First-principles data

| formula | symmetry | functional | result |
|---|---|---|---|
| perovskite potassium trifluorocuprate(II) | I4/mcm | r²SCAN | average self-force constant of K 38 N/m; average self-force constant of Cu 247 N/m; average self-force constant of F 92 N/m |
| Sr₆FeIr₂O₁₂ | C2/m | r2SCAN+U | average self-force constant of Sr 105 N/m; average self-force constant of Fe 223 N/m; average self-force constant of Ir 683 N/m; average self-force constant of O 162 N/m |
| AgBi₂Se₃Cl | P2₁/m | r2SCAN+rVV10 | average self-force constant of Ag 30 N/m; average self-force constant of Bi 90 N/m; average self-force constant of Se 87 N/m; average self-force constant of Cl 35 N/m |
| RbB₃N₂H₁₂ | P2₁/c | r²SCAN | average self-force constant of Rb 27 N/m; average self-force constant of B 517 N/m; average self-force constant of N 806 N/m; average self-force constant of H 186 N/m |